Calculated properties

DFT (PBEsol) predicts that Sr4OSe3 (Pmmm) has a reciprocal of the direction-averaged inverse hole effective mass of 0.530 m0, an arithmetic mean of the Voigt and Reuss shear moduli of 28.48 GPa, a VRH Young's modulus of 71.97 GPa, a Poisson's ratio νH in the Hill approximation of 0.264 and a polycrystalline longitudinal sound velocity of 4.343 km s⁻¹.

OFR2 gives hexagonal Sb2Te (P-3m1) (+0.75% biaxial strain in the (10-10) plane) a density of states within about 0.2 eV of the Fermi energy of 0.067 states/eV per atom.